First-principles data

1. near-interface Hf_In in an a-HfO2/a-In2O3 stack, d = 3.0 Å from interface 1 into a-In2O3, local coordination 6 × O: HISS (remark: one site in one model; includes a wider rearrangement of the stack; involves a charge at which the stack's own anions bond to each other; not converged with the cell's size) Hubbard U of the defect level, U_eff, with q = +2 as the middle charge state -0.87 eV
2. antipolar Pbca-Hf0.5Zr0.5O2 with 6.25% of the host cations replaced by zinc and 6.25% by tungsten, 0 GPa, Hf14Zr14Zn2W2O64 quasirandom supercell, single configuration: HSE06 on r2SCAN+rVV10 geometries (remark: not checked against measurements) calculated E_gap (counting any defect levels) 3.88 eV
3. HfZrO4 (Pc), Co on Hf's site, polar orthorhombic phase, Hf and Zr in alternate (001) planes, charge -2, spin 3/2, about C1 symmetry, nucleus: O with 2 Zr at 2.11 to 2.21 Å, 1 Co at 2.14 Å and 1 Hf at 2.19 Å, 2.14 Å from the atom with the most spin: DD-PBE0 on HSE06 geometries ¹⁷O isotropic hyperfine coupling constant -10.8 MHz, uniaxial hyperfine constant b of the oxygen-17 nucleus (A∥ = a + 2b) -2.29 MHz, quadrupolar coupling constant χ of oxygen-17 -0.82 MHz, atomic spin population (Voronoi partitioning) 0.032 electrons
4. Bi ad-cluster of 2 atoms on Pt(111), energetically best arrangement flat on the substrate: r2SCAN+rVV10 (remark: the program warned about an electronic state) d_min(Bi-Bi) in the cluster 3.83 Å, distance to the nearest surface Pt atom 2.62 Å, cluster net charge from Bader analysis 1.45 e, net Hirshfeld spin moment of the cluster 0.0 Bohr magnetons, adhesion energy of the cluster to the support, without cluster relaxation energy (positive = attractive) 8.15 eV
5. bare monoclinic-phase HfO2 (001) substrate, C atom (in C2H6N; bonded to 3 H and N; one of 2 alike) of reacted SiH(NMe2)3 (split into C4H13N2Si (on Hf and O) and C2H6N (on Hf)), adsorbed at a surface density of 0.95 × 10¹⁴ per cm²: r2SCAN on r2SCAN+rVV10 geometries (remark: the surface is metastable, as it has a lower form; other products may be lower) ground-state Bader charge of C 0.38 e, final-state Bader charge of C, including the core-hole charge -0.76 e, increase in the adsorbate's Bader electron population with the core hole (an overestimate of the charge transfer) 0.20, max–min spread in initial-state C 1s chemical shifts among like atoms 0.20 eV
6. amorphous ternary oxide containing gallium and zinc in a mole ratio of 1 to 2, O atom (bonded to 2 Ga and 2 Zn; to 1 Ga and 2 Zn without the defect; 2.67 Å from the defect) at interstitial H (charge -1; as a hydroxyl; nearest metals Zn at 2.3 Å, Zn at 2.4 Å, Zn at 2.6 Å, Zn at 2.7 Å and Ga at 3.0 Å): LAK on r2SCAN geometries (remark: such values missed their lab check; a learned potential made the glass; metals trap two of the electrons, and in HSE06 such forms are almost never as stable as charge +1; includes a lasting rearrangement of the glass) NQCC C_Q for ¹⁷O 1.70 MHz
7. reaction Al(CH3CH(CH2)CH3)(hfac)* → Al(hfac)* + CH3CH(CH2)CH3* on Al/Cu-terminated η2-CuAl(001) (axes b < c < a), hfac: hexafluoroacetylacetonate: r2SCAN+rVV10//rev-vdW-DF2 (remark: the same calculation in rev-vdW-DF2 missed its lab check) intrinsic activation energy of the surface step, from the adsorbed reactant 1.92 eV
8. amorphous ternary oxide containing indium and zinc in a mole ratio of 1 to 5, Zn atom (bonded to 4 O; 3.15 Å from the defect) at interstitial H (charge -1; as H on metal; nearest metals Zn at 1.6 Å, In at 1.9 Å, Zn at 2.2 Å, Zn at 3.1 Å and In at 3.2 Å): r²SCAN (remark: not checked against measurements; a learned potential made the glass; usually not the lowest form at this charge; includes a lasting rearrangement of the glass; without the cell's charged background, about 0.2 eV higher per unit of positive charge; with the core hole its sign may differ) initial-state Zn 1s core-level binding energy shift relative to the Zn average in the defect-free film 0.22 eV, initial-state Zn 1s core-level binding energy shift relative to the same atom in the defect-free structure 0.26 eV
9. Sn interstitial in a-Ru72B28, relaxation started from the biggest holes in the network, averaged over sites: RPBE on r2SCAN geometries (remark: not checked against measurements; a learned potential made the glass) solution energy with bulk tin as the reference state 0.88 eV
10. Ti at the Σ19 (331)[1-10] symmetric tilt CSL boundary in fcc Cu, dopant on Cu site, 3.59 dopant atoms/nm²: PBEsol + Landauer transport (remark: the same calculation in r2SCAN missed its lab check on pure metals' clean boundaries; may not be converged) solute-induced increase in specific grain boundary resistance 0.28 fΩ m², area-specific resistance 0.532 fΩ m², average reflection probability R 38.1 %, Landauer conductance per unit cross-sectional area 0.7165 ×10¹⁵ S/m²
11. 4H-SiC (P63mc) at a substitutional Se doping level of 7.6×10²⁰/cm³ (1.56% of Si lattice sites), periodically repeated neutral dopants, k site coordinated by 4 C, r2SCAN lattice constants of the pristine host, site symmetry 3m, no SOC: TASK on r2SCAN geometries (remark: not checked against measurements; another form is close in energy, and other methods may prefer it; one dopant per cell can't show mixed charge states) number of mobile carriers per dopant in the bands of the host 0.00
12. β-gallium(III) oxide, Au dopant on a Ga site, gallium site having 6 oxygen neighbours, mean distance 2.00 Å, excess of spin-up over spin-down worth 0 μB at charge +2 and 1 μB at charge +1: r2SCAN + one-dimensional multiphonon theory with HSE06 coupling (remark: from an extrapolated curve; other routes probably dominate; depends on where the coupling is taken; such values missed their lab check badly, and real capture can be far faster) electron trapping cross-section at 300 K, direct multiphonon mechanism, trap charge +2 before capture 1.3e-17 cm²